First-principles data

Within r2SCAN+rVV10, Mo(CO)₆ adsorbed on a bare TiSi₂ (C54) (001) slab (adsorbed without dissociation, 0.64/nm²) (remark: the thin slab distorts; the surface is metastable, as it has a lower form; at best metastable, as a reacted form is lower in r2SCAN+rVV10) is found to have an adsorbate net charge from Bader analysis of -4.99 e and a work function change upon adsorption of 0.66 eV. Within rev-vdW-DF2, COOH adsorbed on Al-terminated RuAl(100) is found to have a q_ads (Bader) of -1.00 e, a work function change upon adsorption at one adsorbate per 1.07 nm² of -0.10 eV and an upper end of the adsorbate's harmonic vibrational spectrum of 3452 cm⁻¹. the CH₃ adsorption complex on clean W(110) (adsorbed without dissociation, 0.88/nm²) was studied in r2SCAN+rVV10, where its adsorbate net charge from Bader analysis equals -0.55 e, its work function change upon adsorption equals -0.34 eV and its unsigned net spin moment of the adsorbate by Hirshfeld population analysis equals 0.00 Bohr magnetons. Within rev-vdW-DF2, Ir(cyclo[CH2CHCHCHCHCH])(MeCp) adsorbed on Ir(111) is found to have a q_ads (Bader) of -0.19 e, a work function change upon adsorption at one adsorbate per 1.61 nm² of -1.29 eV and an upper end of the adsorbate's harmonic vibrational spectrum of 3024 cm⁻¹. Within r2SCAN+rVV10, H₂Se adsorbed on Ru(0001)-(2×2)-O with 0.25 ML O in hcp hollows (adsorbed without dissociation, 0.99/nm²) (remark: at best metastable, as a reacted form is lower in r2SCAN+rVV10) is found to have an adsorbate net charge from Bader analysis of 0.20 e and a work function change upon adsorption of -0.62 eV. Within rev-vdW-DF2, surface-bound SiClF₂ on silicon-terminated NiSi₂(111) is found to have a q_ads (Bader) of -0.27 e, a work function change upon adsorption at one adsorbate per 1.15 nm² of 0.41 eV and an upper end of the adsorbate's harmonic vibrational spectrum of 886 cm⁻¹. SiFN(CH₃)₂(ads) on Si-terminated MoSi₂(112), tetragonal phase was studied in rev-vdW-DF2 (remark: the surface itself rearranges), where its q_ads (Bader) equals -0.42 e, its work function change upon adsorption at one adsorbate per 1.24 nm² equals -0.56 eV and its upper end of the adsorbate's harmonic vibrational spectrum equals 3031 cm⁻¹. Within rev-vdW-DF2, SiCl on Si-terminated TiSi(210) (b < c < a setting) is found to have a q_ads (Bader) of -0.45 e, a work function change upon adsorption at one adsorbate per 0.97 nm² of 0.13 eV and an upper end of the adsorbate's harmonic vibrational spectrum of 334 cm⁻¹. atomic N adsorbed on Co/Si-terminated CoSi2(110) was studied in rev-vdW-DF2, where its q_ads (Bader) equals -1.93 e, its work function change upon adsorption at one adsorbate per 1.21 nm² equals 0.02 eV and its upper end of the adsorbate's harmonic vibrational spectrum equals 994 cm⁻¹. atomic N adsorbed on Rh(111) precovered with 4.0 NH per nm² (1.01 nm² cell) was studied in rev-vdW-DF2, where its q_ads (Bader) equals -0.69 e, its adsorption-induced work function change equals 0.06 eV and its upper end of the adsorbate's harmonic vibrational spectrum equals 541 cm⁻¹. SiH3(NiPr2) adsorbed on hydroxylated hexagonal La2O3(0001), with 10.0 OH per nm² (coverage 0.83 per nm², intact) was studied in r2SCAN+rVV10 (remark: one of several forms of this termination; the surface is metastable, as it has a lower form), where its adsorbate net charge from Bader analysis equals 0.03 e and its ΔE_vac on adsorption equals 0.49 eV. O atom adsorbed on bare TaC(100) (surface coverage 0.78 /nm²) was studied in r2SCAN+rVV10 (remark: a bond of the surface opens), where its adsorbate net charge from Bader analysis equals -0.99 e, its work function change upon adsorption equals 0.62 eV and its unsigned net spin moment of the adsorbate by Hirshfeld population analysis equals 0.00 Bohr magnetons. Within r2SCAN+rVV10, (3-aminopropyl)triethoxysilane adsorbed on bare β-Mo2N(001) (coverage 0.69 per nm², intact) (remark: the surface is metastable, as it has a lower form) is found to have an adsorbate net charge from Bader analysis of -0.12 e and a work function change upon adsorption of -1.44 eV. CH₂CHCH adsorbed on Si-terminated IrSi(011) (axes b < a < c) was studied in rev-vdW-DF2, where its q_ads (Bader) equals -1.24 e, its work function change upon adsorption at one adsorbate per 1.57 nm² equals -0.27 eV and its upper end of the adsorbate's harmonic vibrational spectrum equals 3038 cm⁻¹. Within rev-vdW-DF2, SiI₃ adsorbed on Si-terminated PtSi(011) (axes b < a < c) (remark: a pose with a barely broken bond is lower; some starts fell apart, so it may be short-lived) is found to have a q_ads (Bader) of -0.13 e, a work function change upon adsorption at one adsorbate per 1.58 nm² of -0.09 eV and an upper end of the adsorbate's harmonic vibrational spectrum of 370 cm⁻¹. Ti(CH₃NCH₂)* on N/Ti-terminated TiN(100) was studied in rev-vdW-DF2, where its q_ads (Bader) equals 0.16 e, its work function change upon adsorption at one adsorbate per 1.07 nm² equals -0.14 eV and its upper end of the adsorbate's harmonic vibrational spectrum equals 3059 cm⁻¹. Within rev-vdW-DF2, AlH₂ adsorbed on the Cu (111) facet (remark: some starts fell apart, so it may be short-lived) is found to have a q_ads (Bader) of 0.63 e, a work function change upon adsorption at one adsorbate per 0.9 nm² of -0.03 eV and an upper end of the adsorbate's harmonic vibrational spectrum of 1885 cm⁻¹. HCOOH adsorbed on amorphous Al2O3 with 7.2 OH per nm² (coverage 0.90 per nm², intact) was studied in r2SCAN+rVV10 (remark: one small patch, and a learned potential made the glass; the surface is metastable, as it has a lower form; at best metastable, as a reacted form is lower in r2SCAN+rVV10), where its adsorbate net charge from Bader analysis equals -0.06 e and its ΔE_vac on adsorption equals -0.39 eV. Within r2SCAN+rVV10, SiMeCl3 adsorbed on Si(100)-(2×1), with one OH and one H on each dimer, and every OH on the same side of the row (adsorbed without dissociation, 0.85/nm²) (remark: the clean slab may have lower forms) is found to have an adsorbate net charge from Bader analysis of 0.01 e and a ΔE_vac on adsorption of 0.05 eV. pyridine adsorbate on a bare Pd(111) slab (adsorbed without dissociation, 0.95/nm²) was studied in r2SCAN+rVV10, where its adsorbate net charge from Bader analysis equals -0.13 e and its work function change upon adsorption equals -0.84 eV. SiMe3(NMe2) adsorbed on bare bixbyite Y2O3(111) (coverage 0.52 per nm², intact) was studied in r2SCAN+rVV10, where its adsorbate net charge from Bader analysis equals -0.04 e and its ΔE_vac on adsorption equals -0.50 eV. CH3OH adsorbed on Mo(110) precovered with 5.3 Br per nm² (1.12 nm² cell) was studied in rev-vdW-DF2 (remark: the layer rearranges into a higher form than its reference, and a lower one may exist), where its q_ads (Bader) equals 0.00 e, its adsorption-induced work function change equals -0.52 eV and its upper end of the adsorbate's harmonic vibrational spectrum equals 3533 cm⁻¹. Ni(CH3NC(CH3)NCH2)(Me-amd) adsorbed on Al/Ni-terminated NiAl(110) (Me-amd: N,N'-dimethylacetamidinate) was studied in rev-vdW-DF2, where its q_ads (Bader) equals -2.00 e, its work function change upon adsorption at one adsorbate per 1.64 nm² equals -1.36 eV and its upper end of the adsorbate's harmonic vibrational spectrum equals 3075 cm⁻¹. Within r2SCAN+rVV10, thiophene adsorbed on bare θ-TaN(0001), ending in Ta (coverage 1.12 per nm², intact) (remark: the surface is metastable, as it has a lower form; at best metastable, as a reacted form is lower in r2SCAN+rVV10) is found to have an adsorbate net charge from Bader analysis of -1.80 e and a work function change upon adsorption of -1.21 eV. CH3NHC adsorbed on Co(0001) was studied in rev-vdW-DF2, where its q_ads (Bader) equals -0.27 e, its work function change upon adsorption at one adsorbate per 0.85 nm² equals -1.11 eV and its upper end of the adsorbate's harmonic vibrational spectrum equals 3433 cm⁻¹. Within r2SCAN+rVV10, a trimethylgallium molecule adsorbed on the bare (110) surface of GaAs (adsorbed without dissociation, 0.74/nm²) (remark: at best metastable, as a reacted form is lower in r2SCAN+rVV10) is found to have an adsorbate net charge from Bader analysis of -0.09 e and a ΔE_vac on adsorption of -0.03 eV. Within rev-vdW-DF2, star-C4 adsorbed on Al-terminated θ-CuAl2(001) (star-C4: three bare carbon atoms around a fourth) (remark: the surface itself rearranges) is found to have a q_ads (Bader) of -5.21 e, a work function change upon adsorption at one adsorbate per 1.46 nm² of 0.18 eV and an upper end of the adsorbate's harmonic vibrational spectrum of 1148 cm⁻¹. Within r2SCAN+rVV10, SiH3(NMe2) adsorbed on α-cristobalite SiO2(101) with 4.9 F per nm² (adsorbed without dissociation, 0.61/nm²) is found to have an adsorbate net charge from Bader analysis of 0.03 e and a ΔE_vac on adsorption of -0.10 eV. GaMe3 adsorbed on a free sheet of graphene (adsorbed without dissociation, 0.77/nm²) was studied in r2SCAN+rVV10, where its adsorbate net charge from Bader analysis equals -0.01 e and its work function change upon adsorption equals 0.08 eV. O2 adsorbed on amorphous HfO2 with 6.7 F per nm² (coverage 0.84 per nm², intact) was studied in r2SCAN+rVV10 (remark: one small patch, and a learned potential made the glass; the surface is metastable, as it has a lower form), where its adsorbate net charge from Bader analysis equals -0.01 e, its ΔE_vac on adsorption equals -0.10 eV and its unsigned net spin moment of the adsorbate by Hirshfeld population analysis equals 1.95 Bohr magnetons. Sc(cyclo[CCHCHCHCH])Cp adsorbed on Al/Sc-terminated Al3Sc(111) was studied in rev-vdW-DF2, where its q_ads (Bader) equals -0.51 e, its work function change upon adsorption at one adsorbate per 2.03 nm² equals -0.57 eV and its upper end of the adsorbate's harmonic vibrational spectrum equals 3151 cm⁻¹. Within r2SCAN+rVV10, SiH3(NMe2) adsorbed on β-Si3N4(0001) with 6.0 NH2 and 6.0 NH per nm² (coverage 0.67 per nm², intact) is found to have an adsorbate net charge from Bader analysis of 0.01 e and a ΔE_vac on adsorption of -0.05 eV.